Crystal & Space group & System & Method & Remark & Result \\
\hline
beta-Si3N4 & - & defect pair of a Si antisite on the N site and Ti substituting for Si, charge +3, spin 1, on the N site with 3 Si at a mean 1.74 Å, about Cs symmetry, nucleus: N with 3 Si at 1.74 to 1.78 Å and 1 Ti at 2.59 Å, 2.59 Å from the atom with the most spin, mean of 2 alike & DD-PBE0 on HSE06 geometries & - & isotropic hyperfine parameter A_iso of ¹⁴N 2.32 MHz; dipolar hyperfine coupling T of ¹⁴N (A∥ = A_iso + 2T) 0.39 MHz; C_Q(¹⁴N) -1.69 MHz; Voronoi spin population of the atom 0.018 electrons \\
GaN & - & Rh in an interstitial position, charge 0, spin 1/2, about C1 symmetry, nucleus: N with 4 Ga at 1.91 to 2.12 Å and 1 Rh at 2.29 Å, 2.29 Å from the atom with the most spin & DD-PBE0 on HSE06 geometries & - & isotropic hyperfine parameter A_iso of ¹⁴N 12.8 MHz; dipolar hyperfine coupling T of ¹⁴N (A∥ = A_iso + 2T) 3.62 MHz; C_Q(¹⁴N) 0.95 MHz; Voronoi spin population of the atom 0.067 electrons \\
Si2N2O & Cmc21 & Cr on Si's site, charge -1, spin 3/2, about C1 symmetry, nucleus: N with 2 Si at 1.67 to 1.68 Å and 1 Cr at 1.91 Å, 1.91 Å from the atom with the most spin & PBEsol on HSE06 geometries & - & isotropic hyperfine parameter A_iso of ¹⁴N -4.34 MHz; dipolar hyperfine coupling T of ¹⁴N (A∥ = A_iso + 2T) 0.60 MHz; C_Q(¹⁴N) -1.65 MHz; Voronoi spin population of the atom 0.043 electrons \\
wurtzite AlN & P63mc & Li on Al's site next to S on N's site, charge +1, spin 1, about Cs symmetry, nucleus: N with 3 Al at 1.89 to 1.93 Å and 1 Li at 2.10 Å, with the most spin, mean of 2 alike & r2SCAN on HSE06 geometries & in a test radical the isotropic part was over 25% off the all-electron value & isotropic hyperfine parameter A_iso of ¹⁴N 21.4 MHz; dipolar hyperfine coupling T of ¹⁴N (A∥ = A_iso + 2T) 17.1 MHz \\
h-BN & P63/mmc & defect pair of a B antisite on the N site and Mg substituting for B, at the measured lattice, charge +2, spin 1/2, about Cs symmetry, nucleus: N with 4 B at 1.53 to 1.62 Å, 1.62 Å from the atom with the most spin & HSE06 hybrid DFT & - & isotropic hyperfine parameter A_iso of ¹⁴N 9.89 MHz; dipolar hyperfine coupling T of ¹⁴N (A∥ = A_iso + 2T) 1.65 MHz; C_Q(¹⁴N) 0.96 MHz; asymmetry parameter η 0.11; Voronoi spin population of the atom 0.028 electrons; PAW-sphere s spin population of the atom 0.003 electrons \\